Simulation summary

At the HSE06+BSE level, LiTlTiF₆ (space group P312) shows a ground-state direct-exciton binding energy of 1.944 eV, an energy of the first bright exciton of 3.234 eV and a n at 589 nm including e–h interaction of 1.811. According to HSE06+BSE, ZrSi₂O₆ (space group Cm) (lattice fixed to that of ZrTi₂O₆) has a ground-state direct-exciton binding energy of 0.661 eV, an energy of the first bright exciton of 4.156 eV and a n at 589 nm including e–h interaction of 2.119. Measurements on BiVO4 (phase not stated) find a refractive index of 2.45 (single crystal, at 670 nm, mean refractive index). At the HSE06+BSE level, dreyerite (bismuth vanadate) shows a ground-state direct-exciton binding energy of 0.463 eV, an energy of the first bright exciton of 3.268 eV and a n at 589 nm including e–h interaction of 2.469. According to HSE06+BSE, BaBeGeO₄ (space group Cm) (lattice fixed to that of BaBeSiO₄) has a ground-state direct-exciton binding energy of 0.656 eV and a n at 589 nm including e–h interaction of 1.853. According to HSE06+BSE, ordered Cs₀.₅Rb₀.₅Br (space group R3̄m) (under 3 GPa pressure) has a ground-state direct-exciton binding energy of 0.694 eV, an energy of the first bright exciton of 5.180 eV and a n at 589 nm including e–h interaction of 1.835. According to HSE06+BSE, rubidium azide (space group I4/mcm) (lattice fixed to that of CsN₃) has a ground-state direct-exciton binding energy of 3.193 eV and an energy of the first bright exciton of 4.258 eV. In the lab, SrP2O6 (amorphous) shows a refractive index of 1.5614 (at 546 nm, metaphosphate glass). At the HSE06+BSE level, strontium metaphosphate (space group C2/m) shows a ground-state direct-exciton binding energy of 1.036 eV, an energy of the first bright exciton of 5.880 eV and a n at 589 nm including e–h interaction of 1.819. When Bi2O3 (monoclinic, P21/c) is measured, the refractive index is 2.45 (at 589 nm, only one index listed). At the HSE06+BSE level, bismuth oxide (space group R3m) shows a ground-state direct-exciton binding energy of 0.423 eV, an energy of the first bright exciton of 3.327 eV and a n at 589 nm including e–h interaction of 2.601. According to HSE06+BSE, LuCuO₂ (space group P6₃/mmc) (-1% equibiaxial strain in (101̄0)) (remark: doubtful) has a ground-state direct-exciton binding energy of 0.837 eV and a n at 589 nm including e–h interaction of 2.380. When AlPO4 (berlinite, hexagonal, P3121) is measured, the refractive index is 1.529 (at 589 nm). According to HSE06+BSE, AlPO4 (space group I-4) has a ground-state direct-exciton binding energy of 1.524 eV and a n at 589 nm including e–h interaction of 1.481. At the HSE06+BSE level, cesium tetrafluoroaluminate (space group P4/mmm) (lattice fixed to that of RbAlF₄) shows a ground-state direct-exciton binding energy of 1.296 eV, an energy of the first bright exciton of 8.829 eV and a n at 589 nm including e–h interaction of 1.562. When ZnBr2 (I41/acd) is measured, the refractive index is 1.818 (at 589 nm). At the HSE06+BSE level, zinc bromide (space group P3̄m1) shows a ground-state direct-exciton binding energy of 0.728 eV and a n at 589 nm including e–h interaction of 2.202. According to HSE06+BSE, Fr2KYCl6 (space group Fm-3m) has a ground-state direct-exciton binding energy of 1.597 eV, an energy of the first bright exciton of 5.123 eV and a n at 589 nm including e–h interaction of 1.794. At the HSE06+BSE level, Na₂SrPbI₆ (space group R3) shows a ground-state direct-exciton binding energy of 0.698 eV, an energy of the first bright exciton of 3.532 eV and a n at 589 nm including e–h interaction of 2.353. According to HSE06+BSE, Ca2HgF6 (space group Immm) (-2.4% biaxial strain in the (001) plane) has a ground-state direct-exciton binding energy of 1.690 eV and a n at 589 nm including e–h interaction of 1.657. In the lab, unstrained MoO3 (Pnma) shows a refractive index of 2.3. According to HSE06+BSE, MoO3-II (space group P21/m) (+1.5% uniaxial strain along [001]) has a ground-state direct-exciton binding energy of 1.156 eV, an energy of the first bright exciton of 2.985 eV and a n at 589 nm including e–h interaction of 2.443. According to HSE06+BSE, Cs₂P₂SO₅ (space group Imm2) has a ground-state direct-exciton binding energy of 2.434 eV, an energy of the first bright exciton of 4.710 eV and a n at 589 nm including e–h interaction of 1.696. At the HSE06+BSE level, Na2ZrCl6 (space group R-3) shows a ground-state direct-exciton binding energy of 1.929 eV, an energy of the first bright exciton of 3.384 eV and a n at 589 nm including e–h interaction of 1.932. According to HSE06+BSE, Ba₃SrTaNbO₉ (space group P3m1) has a ground-state direct-exciton binding energy of 0.770 eV, an energy of the first bright exciton of 4.161 eV and a n at 589 nm including e–h interaction of 2.180. According to HSE06+BSE, InHCl (space group I4/mmm) has a ground-state direct-exciton binding energy of 0.611 eV, an energy of the first bright exciton of 2.992 eV and a n at 589 nm including e–h interaction of 2.432. At the HSE06+BSE level, NaMgAsO₄ (space group I4̄) (under 20 GPa pressure) shows a ground-state direct-exciton binding energy of 1.197 eV, an energy of the first bright exciton of 5.438 eV and a n at 589 nm including e–h interaction of 1.686. At the HSE06+BSE level, Cs₂RbSbF₆ (space group R3) shows a ground-state direct-exciton binding energy of 1.719 eV, an energy of the first bright exciton of 4.185 eV and a n at 589 nm including e–h interaction of 1.665. At the HSE06+BSE level, ZnO2 (space group Pa-3) (+1% biaxial strain in the (001) plane) shows a ground-state direct-exciton binding energy of 1.028 eV, an energy of the first bright exciton of 3.546 eV and a n at 589 nm including e–h interaction of 1.907. At the HSE06+BSE level, CsLiPbF₆ (space group P312) shows a ground-state direct-exciton binding energy of 3.264 eV and an energy of the first bright exciton of 2.945 eV.